| crystal | space group | theory | result |
|---|---|---|---|
| Sr12Pd6In | Im-3 | DFT-r2SCAN | states at the Fermi level per eV per atom of its element (Sr 4d) 0.47; states at the Fermi level per eV per atom of its element (Pd 4d) 0.082; states at the Fermi level per eV per atom of its element (In 5s) 0.009; states at the Fermi level per eV per atom of its element (In 5p) 1.02 |
| Ba2MgGa3Al4 | P-4m2 | DFT-r2SCAN | states at the Fermi level per eV per atom of its element (Ba 5d) 0.27; states at the Fermi level per eV per atom of its element (Ga 4s) 0.025; states at the Fermi level per eV per atom of its element (Ga 4p) 0.17; states at the Fermi level per eV per atom of its element (Al 3p) 0.22 |
| SrPt2Al5 | Immm | DFT-r2SCAN | states at the Fermi level per eV per atom of its element (Sr 4d) 0.24; states at the Fermi level per eV per atom of its element (Pt 5d) 0.16; states at the Fermi level per eV per atom of its element (Al 3p) 0.26 |
| Zr4PN2 | Cmcm | DFT-r2SCAN | states at the Fermi level per eV per atom of its element (Zr 4d) 0.59; states at the Fermi level per eV per atom of its element (P 3p) 0.078; states at the Fermi level per eV per atom of its element (N 2p) 0.083 |
| La2Pd3GaAl4 | P-4m2 | DFT-r2SCAN | states at the Fermi level per eV per atom of its element (La 5d) 0.99; states at the Fermi level per eV per atom of its element (La 4f) 0.080; states at the Fermi level per eV per atom of its element (Pd 4d) 0.21; states at the Fermi level per eV per atom of its element (Ga 4s) 0.033; states at the Fermi level per eV per atom of its element (Ga 4p) 0.21; states at the Fermi level per eV per atom of its element (Al 3p) 0.63 |
| La2RhSn4 | Amm2 | DFT-r2SCAN | states at the Fermi level per eV per atom of its element (La 5d) 0.59; states at the Fermi level per eV per atom of its element (La 4f) 0.098; states at the Fermi level per eV per atom of its element (Rh 4d) 0.57; states at the Fermi level per eV per atom of its element (Sn 5s) 0.044; states at the Fermi level per eV per atom of its element (Sn 5p) 0.36 |
| Co3PtAl4 | P4/mmm | DFT-r2SCAN | states at the Fermi level per eV per atom of its element (Co 3d) 0.30; states at the Fermi level per eV per atom of its element (Pt 5d) 0.099; states at the Fermi level per eV per atom of its element (Al 3p) 0.12 |
| PtZn8Ga2 | C2/m | DFT-r2SCAN | states at the Fermi level per eV per atom of its element (Pt 5d) 0.15; states at the Fermi level per eV per atom of its element (Zn 3d) 0.007; states at the Fermi level per eV per atom of its element (Ga 4s) 0.060; states at the Fermi level per eV per atom of its element (Ga 4p) 0.35 |